DFT results

rhombohedral AgBa2N (R3m) / GGA-PBEsol / CBM effective mass 0.25 m_e
CaSb2S3O (Cm) / LDA / CBM effective mass 0.48 m_e
monoclinic Ac3Cs2KTe6 (C2/m) / HISS+SOC (remark: doubtful) / CBM effective mass 0.47 m_e
Ca6Se3TeS2 (C2/m) / GGA-PBEsol (remark: doubtful) / CBM effective mass 0.38 m_e